First-principles data

compound & space group & system & theory & surface energy per unit area [J m⁻²] \\
\hline
FeAl (iron monoaluminide) & R3̄m & (112̄0)-oriented surface & r²SCAN & 1.79 \\